First-principles data

Crystal & Space group & System & Method & Remark & Mean electron effective mass [m_e] \\
\hline
Ga2AlP2As & P3m1, #156 & - & r²SCAN & - & 0.37 \\
In3AlAsP2Sb & Ima2 & - & r²SCAN & - & 0.07 \\
CdPdO2 & Pmna, #53 & - & r²SCAN & - & 0.58 \\
BaPbTi2O6 & I4mm, #107 & - & PBEsol & doubtful & 0.68 \\
Sn3Se2S4 & P-1 & - & PBE+D3(BJ) & - & 0.35 \\
In3GaAl2P2As4 & Pm, #6 & - & PBEsol & - & 0.05 \\
Ga5P4As & Cm, #8 & - & PBE+D3 & doubtful & 0.32 \\
MoW2O9 & Cmmm, #65 & - & PBE & doubtful: the gap is so narrow that the bands may be inverted & 0.24 \\
B6C3Se2S & - & sheet & r²SCAN+rVV10 & - & 0.46 \\
Bi4SeS3Cl4 & Pm, #6 & - & LDA & - & 0.44 \\
HfGeSi4N8 & Pm, #6 & - & GFN1-xTB (tight binding) & doubtful & 7.68 \\
NaLaHfSnO6 & I-4 & - & PBEsol & - & 0.60 \\
HgIn2Se4 & C2 & - & PBE & - & 0.10 \\
In3Ga3Se4Te2 & Cm, #8 & - & PBE+D3(BJ) & - & 0.08 \\
WS2 & P63/mmc & sheet, 2 layers & LDA (VWN) & - & 0.59 \\
GaAl5Sb3As3 & Pm, #6 & - & PBEsol & - & 0.09 \\
Cs2LiGaHF5 & Cm & - & PBEsol & - & 1.18 \\
γ-GaSe & R3m, #160 & nanosheet, 1L & rev-vdW-DF2 & - & 0.15 \\
CdMg3Zn2O6 & P1, #1 & - & PBEsol & - & 0.25 \\
Sn4Ge4Te9S3 & P1, #1 & - & GLLB-SC & - & 0.32 \\
Sn2SiGeO8 & Immm, #71 & - & PBEsol & - & 0.23 \\
Ti2N2S & Cmc21, #36 & - & PBE & - & 0.96 \\
InGa5P6 & Cm, #8 & - & PBEsol & - & 0.12 \\
TiSiN2O & Cm & - & PBE & - & 1.79 \\